Calculated properties

(110)-oriented BaSrMgIn surface (space group No. 216), 11.7 Å film by vdW-DF -> work function 1.0 eV